DFT results

Crystal; Space group; Method; V/N [Å^3/atom]
Be4HgSe2Te3; R3m; MACE-MPA-0+D3(BJ) (machine-learned potential); 21.8